Calculated properties

a Ge2 Lu2 Mg1(100) slab (P4/mbm) (14.1 Å film) was studied in HSE06, where its theoretical E_g equals 0.0 eV.
Within r2SCAN, a Ca1 O6 Pd1 Se1(11-20) slab (P312) (10.0 Å film) is found to have an ionization energy of 6.5 eV.
Within r2SCAN, a W substitutional on Bi in Bi1 La3 O1 (R-3m) (1 in 7) is found to have a substitution energy of 3.7 eV.
Ga substituting for Zn in Mg3Cd2ZnS6 (P3m1) (1 in 4) was studied in HSE06 (remark: doubtful: it includes the strain energy of another functional's geometry), where its substitution energy equals 1.5 eV.